Simulation summary

PBEsol gives CrTa [Cmmm] a density of states within about 0.2 eV of the Fermi energy of 0.835 states/eV per atom, an average band velocity magnitude at E_F of 5.254 10⁵ m/s, a G_Hill of 79.75 GPa, an E_Hill of 214.6 GPa, a Hill-averaged Poisson ratio of 0.346 and a longitudinal sound speed in the polycrystalline material of 5.043 km s⁻¹.